| formula | space group | theory | result |
|---|---|---|---|
| AgPSe | Pnma, no. 62 | G0W0@HSE06 with spin-orbit coupling | E_inv (G0W0, negative for inverted bands) 0.28 eV; classification margin from one-shot GW 0.28 eV |
| NaHgAs | I4/mmm, no. 139 | G0W0@HSE06 with spin-orbit coupling | E_inv (G0W0, negative for inverted bands) 2.48 eV; classification margin from one-shot GW 2.48 eV; lasting inversion energy from one-shot GW 2.48 eV |
| germanium monoselenide | R3̄m, no. 166 | G0W0@HSE06 with spin-orbit coupling | E_inv (G0W0, negative for inverted bands) 0.58 eV; classification margin from one-shot GW 0.58 eV |
| Bi₂GeSe₄ | R3̄m, no. 166 | G0W0@HSE06 with spin-orbit coupling | E_inv (G0W0, negative for inverted bands) 0.49 eV; classification margin from one-shot GW 0.49 eV |
| SbSe | P-3m1 | G0W0@HSE06 with spin-orbit coupling | E_inv (G0W0, negative for inverted bands) -0.14 eV; classification margin from one-shot GW 0.14 eV; lasting inversion energy from one-shot GW -0.14 eV |
| BeZnGe₂As₄ | I4̄2m, no. 121 | G0W0@HSE06 with spin-orbit coupling | E_inv (G0W0, negative for inverted bands) 0.99 eV; classification margin from one-shot GW 0.99 eV |
| Bi₃O₂Se₃ | I4/mmm, no. 139 | G0W0@HSE06 with spin-orbit coupling | E_inv (G0W0, negative for inverted bands) 0.74 eV; classification margin from one-shot GW 0.74 eV; lasting inversion energy from one-shot GW 0.74 eV |
| K₂MgPb | Cmcm, no. 63 | G0W0@HSE06 with spin-orbit coupling | E_inv (G0W0, negative for inverted bands) 0.23 eV; classification margin from one-shot GW 0.23 eV; lasting inversion energy from one-shot GW 0.23 eV |
| zinc-blende indium(III) arsenide | - | G0W0@HSE06 with spin-orbit coupling | E_inv (G0W0, negative for inverted bands) 0.39 eV; classification margin from one-shot GW 0.39 eV; lasting inversion energy from one-shot GW 0.39 eV |
| LaCdBiO | P4/nmm, no. 129 | G0W0@HSE06 with spin-orbit coupling | E_inv (G0W0, negative for inverted bands) 0.72 eV; classification margin from one-shot GW 0.72 eV; lasting inversion energy from one-shot GW 0.72 eV |
| B2 cadmium(II) oxide | - | G0W0@HSE06 with spin-orbit coupling | E_inv (G0W0, negative for inverted bands) 0.73 eV; classification margin from one-shot GW 0.73 eV; lasting inversion energy from one-shot GW 0.73 eV |
| Mg₆Pb₂Si | Immm, no. 71 | G0W0@HSE06 with spin-orbit coupling | E_inv (G0W0, negative for inverted bands) 0.54 eV; classification margin from one-shot GW 0.54 eV; lasting inversion energy from one-shot GW 0.54 eV |
| Ag₂MgGeTe₄ | I4̄2m, no. 121 | G0W0@HSE06 with spin-orbit coupling | E_inv (G0W0, negative for inverted bands) 1.01 eV; classification margin from one-shot GW 1.01 eV |
| InSn₂Sb | I4̄2d, no. 122 | G0W0@HSE06 with spin-orbit coupling | E_inv (G0W0, negative for inverted bands) -0.52 eV; classification margin from one-shot GW 0.03 eV; lasting inversion energy from one-shot GW 0.00 eV |